Simulation summary

Formula  Case  Method  Remark  Stable charge q between the valence and conduction band edges of a-HfO2 [e]
Y substituting for Hf near the a-HfO2/a-SiO2 interface  0.1 Å deep in the a-HfO2 layer measured from interface 2, bonded to 7 O  HISS  one site in one model; shallow levels aren't counted  -1